Simulation summary

r2SCAN predicts that the (100) surface of CaLa2Ru (C2/m) (6.3 Å thick) has an electron work function of 2.7 eV. HSEsol+SOC gives the (001) surface of Au2Cu (I4/mmm) (11.4 Å thick) (remark: doubtful: the k-mesh, or the interpolation on it, may be too coarse) an electron work function of 5.1 eV. MGGAC gives the (100) surface of VWRu (P4/nmm) (4.5 Å thick) (remark: doubtful) an electron work function of 4.1 eV. r2SCAN predicts that the (110) surface of SrZrPt2 (P4/mmm) (12.0 Å thick) has an electron work function of 2.9 eV. r2SCAN predicts that the (11-20) surface of MnPtGe (P-6m2) (6.4 Å thick) has an electron work function of 4.6 eV. r2SCAN+rVV10 predicts that the (0001) surface of C40 NbSi2 (P6222) (11.0 Å film) has an electron work function of 4.1 eV. In the lab, NbSi2 (P6222) shows a work function of 4.34 eV. HISS predicts that the (11-20) surface of SrMgGa4 (P-6m2) (11.0 Å film) has an electron work function of 3.7 eV. r2SCAN gives the (010) surface of SrZrPdTe3 (P21/m) (6.2 Å thick) an electron work function of 4.3 eV. HSE06 gives the (010) surface of SrLa5Au6 (Cmmm) (7.9 Å film) an electron work function of 2.8 eV. PBEsol predicts that the (100) surface of Fe4Co4Ni5 (I4/m) (13.4 Å thick) has an electron work function of 4.5 eV. r2SCAN predicts that the (10-11) surface of Ta7Ir6 (R-3m) (4.5 Å thick) has an electron work function of 4.3 eV. HSE06 predicts that a (010) thin film of Ni3AsS (roughly 13 angstroms thick, using the ordered phase's crystallographic axes, outermost sulfur atoms replaced by selenium) has an electron work function of 4.8 eV.